Simulation summary

Compound & Space group & Case & Method & Largest persistent d-electron local moment in the paramagnet [μ_B] & Largest equal-time local magnetic moment of any d shell [μ_B] \\
\hline
MoTiZr3C5 & Cm & neutral V_C (site 5 of 5), 30-atom supercell & PBEsol+DMFT & 0.086 & 1.722 \\